Computed values

When a Ga atom (bonded to 4 O at 1.85 to 1.94 Å) in amorphous InGaZnO4 (defect-free, quenched sample 1) is calculated with HSE06 on r²SCAN geometries (remark: such values missed their lab check; a learned potential made the glass), the quadrupole coupling C_Q of ⁷¹Ga is 23.5 MHz.